Computed values

We ran DFT (r2SCAN) on NiAl3 (Pnma) (cementite-type structure, axes c < a < b, in tension along [010], other stresses relaxed) and found that its interatomic distance for the most elongated Al–Al neighbor pair under 0% tensile strain is 2.824 angstrom, its interatomic distance for the most elongated Al–Al neighbor pair under 1% tensile strain is 2.861 angstrom, its interatomic distance for the most elongated Al–Al neighbor pair under 2.5% tensile strain is 2.921 angstrom, its interatomic distance for the most elongated Al–Al neighbor pair under 5% tensile strain is 3.029 angstrom, its interatomic distance for the most elongated Al–Al neighbor pair under 7.5% tensile strain is 3.171 angstrom and its interatomic distance for the most elongated Al–Al neighbor pair under 10% tensile strain is 3.319 angstrom. We ran DFT (r2SCAN) on tantalum trialuminide (TaAl₃) (No. 139) (D0_22, uniaxial-stress compression along [110], lateral stresses relaxed to zero) (remark: past the first instability in r2SCAN) and found that its length of the most stretched Al–Al bond at 14% compressive strain is 2.744 angstrom, its length of the most stretched Al–Al bond at 16% compressive strain is 2.752 angstrom, its length of the most stretched Al–Al bond at 18% compressive strain is 2.754 angstrom, its length of the most stretched Al–Al bond at 20% compressive strain is 2.761 angstrom, its length of the most stretched Al–Al bond at 22% compressive strain is 2.764 angstrom and its length of the most stretched Al–Al bond at 24% compressive strain is 2.771 angstrom.